First-principles data

When a surface Si atom (bonded to H, Si and Ge, and to O of the adsorbate; level with the adsorbate-free surface's top heavy atom) beside reacted AlMe2(OiPr) (inserted into a surface Ge-Si bond) on H-terminated Si$_{0.5}$Ge$_{0.5}$(100)-(2×1) (one H per dimer atom) (areal coverage of 0.82 per square nanometer) is calculated with r²SCAN on r²SCAN+rVV10 geometries (remark: one random arrangement of the alloy; other products may be lower), the Bader charge on Si in the ground state is 1.38 e and the final-state partial charge on Si from Bader analysis, including the charge of the core hole is 0.63 e. We ran PBE0-D3(BJ) on the gas-phase reaction CrI2 → CrI + I and found that its bond dissociation enthalpy at 298 K is 231.2 kJ mol⁻¹ and its reaction entropy change at 298 K, 1 bar is 109 J/(mol K). We ran CCSD(T)//ωB97X-D3(BJ) on gaseous SiMe3(SH) (name: trimethyl(sulfanyl)silane) (remark: not checked against measurements) and found that its IP_vert is 9.38 eV and its AIE is 9.07 eV. When the etch step (*O)Si(CH3)3 + COF2(g) → (*O)SiF(CH3)2 + CH3(COF)(g) (COF2 replacing CH3) on TMS-capped α-cristobalite SiO$_2$(101) (2.4 OTMS/nm², 2.4 OH/nm²) (periodic surface cell, 1.63 nm² in area) is calculated with r²SCAN+rVV10 (remark: not checked against measurements; a better way to the gas may need less), the desorption energy of the product molecule is 0.62 eV. When an As atom occupying a N lattice site in wurtzite aluminum nitride (charge +1, spin 1/2, about C3v symmetry, nucleus: As with 4 Al at 2.27 to 2.47 Å, part of the defect and with the most spin) is calculated with PBEsol on HSE06 geometries (remark: the isotropic part lacks core polarization; in a test radical the isotropic part was over 25% off the all-electron value), the isotropic part of the ⁷⁵As hyperfine interaction is 21.8 MHz and the axial hyperfine interaction parameter b for ⁷⁵As (where A∥ = a + 2b) is 177 MHz. We ran r²SCAN+rVV10 on Sr-doped m-Hf$_{0.5}$Zr$_{0.5}$O$_2$ (P21/c), 6.25 cat% Sr, with 3.12% compensating O vacancies (lattice-matched to the polar phase's (111) plane under +2% biaxial strain, own minimum-energy orientation, cation disorder from a single Hf$_{15}$Zr$_{15}$Sr$_2$O$_{62}$ SQS) and found that its effective coordination number (ECN) of Sr is 5.6, its average first-shell bond length of Sr is 2.433 Å, its effective coordination number (ECN) of Hf is 6.5, its average first-shell bond length of Hf is 2.120 Å, its effective coordination number (ECN) of Zr is 6.4 and its average first-shell bond length of Zr is 2.133 Å. When the triply charged cation [Bi(C$_2$H$_8$NO)(OH)(H$_2$O)$_5$]³⁺ in water (pentagonal bipyramidal, singlet, ligand bound by 1 alcohol OH, protonated at amine N and coordinated alcohol O; ligand, in any protonation state: ethanolamine) is calculated with B3LYP-D4/C-PCM with 12 explicit outer waters, the mean bond length from Bi to the ligand's alcohol OH is 2.499 Å, the mean Bi–O(hydroxido) bond length is 2.166 Å, the average Bi–OH₂ bond length is 2.603 Å, the number of H-bonds donated to outer-shell waters is 12 and the number of hydrogen bonds accepted from outer-sphere water molecules is 4. When an N atom (bonded to 2 C and Zr; accepting an H bond from O; one of 4 alike) of intact adsorbed Zr(NEtMe)4 on hydroxylated (0001) surface of α-Al$_2$O$_3$ with a bridging OH density of 15.3 nm⁻² (areal coverage of 0.73 per square nanometer) is calculated with r²SCAN ΔSCF on r²SCAN+rVV10 geometries (remark: not checked against measurements), the N 1s photoemission binding-energy shift ΔE$_b$ from the N site bonded to 2 C and Zr in an isolated TEMAZr molecule is -0.80 eV, the initial-state part of the N 1s shift (relative to N bonded to 2 C and Zr in gaseous Zr(NEtMe)4) is -0.08 eV and the final-state (screening) part of the N 1s shift (relative to N bonded to 2 C and Zr in gaseous Zr(NEtMe)4) is -0.72 eV. When the O atom (of those within 4 Å) whose 1s level changes most at interstitial H (charge -1) in amorphous oxide with a metal composition of In:Ga:Zn = 3:2:1 is calculated with HSE06 ΔSCF on r²SCAN geometries (remark: not checked against measurements; a learned potential made the glass; without the cell's charged background, about 0.2 eV higher per unit of positive charge; some sites aren't minima in HSE06; some sites include a lasting rearrangement of the glass; most sites probably have a lower form), the ΔE$_B$(O 1s) relative to the O average in the defect-free film (mean of 7 sites) is -0.15 eV, the shift in O 1s core-electron binding energy (ΔCEBE) from the O average of the film without defects, minimum of 7 sites is -0.88 eV and the O 1s core-level binding energy shift relative to the O average in the defect-free film (maximum over 7 sites) is 0.79 eV. When ethanol adsorbed on hydroxylated monoclinic ZrO$_2$ (-111) surface with a bridging OH density of 4.5 nm⁻² (supercell area 1.33 nm², p$_{gas}$ = 10 Pa) is calculated with transition-state theory on optB88-vdW//r²SCAN+rVV10 (remark: not checked against measurements; includes a rearrangement of the surface), the lg θ$_{eq}$ for molecular adsorption at 250 °C, with no reactions considered is -0.6. When the reactant-side complex (gas-phase ligand exchange, SiF₄ + AlCl₃ → SiClF₃ + AlCl₂F) (singlet) is calculated with ωB97X-D3(BJ), the entropy relative to the separated reactants at 298 K and 1 bar is -129.3 J/(mol K) and the q$_{Hirshfeld}$ (first reactant fragment) is 0.18 e. When Sb on Ge's site next to a vacancy of Ge in diamond-cubic Ge in Fd-3m (net spin 1 μB at charge -2 and 0 μB at charge -3) is calculated with HISS (remark: this method missed its lab check), the (-2/-3) defect level above the top of the valence band is 0.75 eV and the (-2/-3) defect level below the bottom of the conduction band is 0.31 eV. When gaseous Zr(NH2)4 (name: tetraamidozirconium) is calculated with ωB97M-V without VV10//ωB97X-D3(BJ), the total dipole moment is 0.00 D. We ran DFT-LDA on rutile TiO2 with 2 La for Ti and 1 O vacancy in 8 formula units (lowest arrangement found, (001) film at -2% biaxial strain, space group P1, the ideal rutile cell's axes a ≤ b) (remark: not checked against measurements; the rutile cell is partly reconstructed; undoped rutile TiO2 comes out much too soft; includes local shifts around the defects) and found that its mean polar displacement Δ_Ti along a is 0.025 Å, its average polar displacement of Ti along b is 0.007 Å, its average c-axis polar displacement of titanium atoms is 0.058 Å and its polarization estimated from nominal ionic charges is 9.9 μC cm⁻². We ran BEEF-vdW on rev-vdW-DF2 geometries on an ordered monolayer of the alkene C20H40 (Si-H* + R-CH=CH2 → Si-CH2CH2R*, R = octadecyl) on Si(111):H (1 H per topmost Si) (remark: not checked against measurements; a small difference, which magnifies errors) and found that its reaction energy per additional molecule as coverage goes from 3.13 to 3.91 nm⁻² (negative if favourable) is -1.3 eV and its reaction energy per additional molecule as coverage goes from 3.91 to 5.21 nm⁻² (negative if favourable) is 4.3 eV. We ran RPBE//r²SCAN+rVV10 on the reaction C4H10N* → C4H9N + H* at a full inhibitor layer of butylamine (bound by BuNH2 → C4H10N* + ½ H2; 5.9 per nm²) on clean (110) facet of Mo (1.54 nm² of surface per supercell) (remark: r2SCAN+rVV10 missed its lab check on layers' densities and losses; a lower path may exist) and found that its activation energy is 1.12 eV. When the gas-phase reaction MoOCl4 + Si(OH)(CH3)(OSiH3)2 → Mo(OSi(CH3)(OSiH3)2)(OH)Cl4 (second reactant: a molecular model of a silanol beside a methyl; surface modeled: a low-k organosilicate) is calculated with ωB97X-D3(BJ), the distance in the product between the formerly bonded H and O atoms is 3.62 Å, the H-O Mayer BO (cleaved bond, product) is 0.00, the Mo-O distance in the product (new bond) is 1.78 Å, the Mayer bond order of the new Mo-O bond in the product is 1.17, the H-O distance in the product (new bond) is 0.97 Å and the Mayer bond order of the new H-O bond in the product is 0.91. When ZrRhGe in Pnma (structure optimized with r2SCAN, axes chosen so that c > a > b) is calculated with DFT (PBEsol), the specific Sharvin conductance, (001) plane is 0.477 ×10¹⁵ S/m², the specific Sharvin conductance, (100) plane is 0.366 ×10¹⁵ S/m², the specific Sharvin conductance, (010) plane is 0.464 ×10¹⁵ S/m², the specific Sharvin conductance, (110) plane is 0.443 ×10¹⁵ S/m², the specific Sharvin conductance, (101) plane is 0.424 ×10¹⁵ S/m² and the specific Sharvin conductance, (011) plane is 0.487 ×10¹⁵ S/m². We ran r²SCAN-D4/SMD//B3LYP-D4 on the solution-phase reaction HF + GeH$_2$F(SiH$_3$) → GeHF$_2$(SiH$_3$) + H$_2$ (solvent: water) (undissociated solutes at 1 mol L⁻¹ in pure water, no explicit solvent molecules) (remark: checked against only a few measurements; the continuum hydrates HF too weakly) and found that its reaction free energy at 25 °C is -51.0 kJ mol⁻¹. When the gas-phase bond fission of CrF$_4$ yielding CrF$_3$ + F is calculated with B2GP-PLYP-D3(BJ)//ωB97X-D3(BJ) (remark: not checked against measurements), the 0 K bond dissociation energy is 3.78 eV. When a W atom occupying a Si lattice site in platinum silicide (PtSi) in Pnma is calculated with DFT (PBEsol) (remark: not checked against measurements; the crystal distorts easily, so it may depend on the cell), the formation energy relative to the most stable W site in the extreme Pt-rich limit, where a native defect has zero formation energy is 2.28 eV, the formation energy relative to the most stable W site in the extreme Si-rich limit, where a native defect has zero formation energy is 4.20 eV and the formation energy relative to the most stable W site, at the midpoint of the chemical potential range is 3.24 eV. When a Nb atom occupying a Ga lattice site in indium gallium zinc oxide (ZnInGaO$_4$) in R3m is calculated with r²SCAN with HSE06 band edges + a polaron self-interaction correction (remark: such peaks were too low in GaN), the luminescence band maximum for radiative capture of a hole by the defect with charge +1 is 1.95 eV. We ran hybrid DFT (HSE06) on Al on Si's site next to a vacancy of N in Si2N2O in Cmc21 (charge -1, spin 1/2, about C1 symmetry, nucleus: Si with 1 O at 1.65 Å and 2 N at 1.74 to 1.76 Å, with the most spin) (remark: the isotropic part lacks core polarization) and found that its isotropic hyperfine constant a(²⁹Si) is -712 MHz and its silicon-29 dipolar hyperfine coupling constant (A∥ − A$_{iso}$)/2 is -37.2 MHz. When a rutile TiO$_2$ supercell (8 formula units) with 1 C substituting for Ti (stress-free, space group Cm, the ideal rutile cell's axes a ≤ b) is calculated with PBEsol on r²SCAN+rVV10 geometries (remark: not checked against measurements), the average a-axis dynamical effective charge of titanium is 5.32 e, the mean Born charge of titanium in the b direction is 5.69 e, the mean titanium Born dynamical charge along c is 7.07 e, the average a-axis dynamical effective charge of carbon is 3.72 e, the mean Born charge of carbon in the b direction is 0.77 e and the mean carbon Born dynamical charge along c is 3.99 e. We ran DFT (r2SCAN) on polar orthorhombic ZrO$_2$ (space group 29) with cation-site Gd at 6.25% and compensating O vacancies on 1.56% of the O sublattice (lattice-matched to the polar phase's (001) plane under 0% biaxial strain, own minimum-energy orientation, cation disorder from a single Zr$_{30}$Gd$_2$O$_{63}$ SQS) (remark: not checked against measurements) and found that its total energy difference with respect to the Pca2_1 ferroelectric film is 0.0 meV per formula unit. When the Xe–Xe pair (neutral atoms, isolated) (spin-polarized (unrestricted), lowest state found) is calculated with scalar-relativistic Hartree-Fock (remark: unlike r2SCAN's), the number of unpaired electrons (n$_α$ − n$_β$) at r = 0.6 Å is 4 and the number of unpaired electrons (n$_α$ − n$_β$) at r = 0.9 Å is 0.00. We ran ωB97X-D3(BJ) on gaseous TeF6⁻ (doublet, anion of: tellurium hexafluoride) and found that its charge on the Te atom from Hirshfeld population analysis (HPA) is 0.73 e, its Hirshfeld charge per F atom is -0.29 e, its Hirshfeld N$_α$ − N$_β$ for the Te atom is 0.24 and its Hirshfeld spin population ρ$_{spin}$ of each F is 0.13. When an O atom (neighbours Ga at 1.88 Å (which has 4 O), In at 2.14 Å (5 O), In at 2.40 Å (6 O)) in amorphous In-Ga-Zn oxide (In:Ga:Zn = 10:1:1) (defect-free, quenched sample 4) is calculated with HSE06 ΔSCF on r²SCAN geometries (remark: not checked against measurements; a learned potential made the glass), the ΔBE(O 1s) relative to the O mean in the defect-free film is 0.14 eV. We ran PBE0-D3(BJ)/SMD//B3LYP-D4 on the aqueous cleavage of the Si-O bond of Si(OSiH3)2(CH3)-OSiH3 (a cluster model of a low-k organosilicate) by water (helped by H2PO4⁻) (associative pathway, 3 additional explicit waters, etchant concentration 1 mol/L) (remark: this method missed its lab check) and found that its G$_{rel}$ of the reactant complex (RC) at 25 °C, with the infinitely separated reactants set to zero is 23.8 kJ mol⁻¹, its activation free energy from the separated reactants to the first transition state (Si–O bond formation) at 25 °C is 84.5 kJ mol⁻¹, its free energy of intermediate 1 (adduct) at 25 °C with respect to the separated reactants is 76.5 kJ mol⁻¹, its ΔG of the second intermediate vs. separated reactants (adduct, 25 °C) is 81.1 kJ mol⁻¹, its Gibbs energy ΔG at 25 °C of transition state 3 (silicon–oxygen bond cleavage accompanied by hydrogen transfer) referenced to infinitely separated reactants is 82.3 kJ mol⁻¹ and its G(product complex) − G(separated reactants) at 25 °C is 24.3 kJ mol⁻¹. We ran ωB97M-V//ωB97X-D3(BJ) on the gas-phase reaction Hf(N(CH3)2)3Cp + SiH(NH2)3 → HfH(N(CH3)2)2Cp + Si(NH2)3(N(CH3)2) (second reactant: a molecular model of a hydride on nitride; surface modeled: silicon nitride) and found that its Eckart κ(T) for the highest transition state at T = 100 °C is 1, its Eckart κ(T) for the highest transition state at T = 200 °C is 1, its Eckart κ(T) for the highest transition state at T = 300 °C is 1 and its Eckart κ(T) for the highest transition state at T = 400 °C is 1. When the etch step *Hf + *OH + HF(g) → *Hf-F + H2O(g) (HF turning OH into H2O) on hydroxylated monoclinic HfO2(001), with 7.6 bridging OH per nm² (1.06 nm² cell) is calculated with ωB97M-V//r²SCAN+rVV10 (remark: not checked against measurements; a better way to the gas may need less; the barrier may be largely the molecule's release from another site), the effective barrier including desorption, defined as the largest rise from any state to a later state is 0.56 eV. When dissociative ionization of gas-phase CHF$_2$OCH$_3$ by electron impact to give CHF$_2$OCH$_2$⁺ + H + 2e⁻ (parent molecule: difluoromethyl methyl ether) is calculated with B2GP-PLYP-D3(BJ)//ωB97X-D3(BJ) (remark: this method's mean absolute error is over its lab check's limit), the 0 K thermochemical threshold energy is 11.90 eV.